{"compound": "O interstitial near the SiO2/4H-SiC(11-20) interface", "system": "0.8 Å deep in the amorphous SiO2 measured from interface #1, number of Si bonds 2 for charge 0 e and 2 for charge -2 e", "method": "r2SCAN", "remark": "one site in one model; includes a wider rearrangement of the stack; the defect moves or rebonds away from this site; not converged with the cell's size; its depth differs with its charge; the same calculation in HSE06 missed its lab check", "Et − Ev (0/-2), 4H-SiC [eV]": 1.60}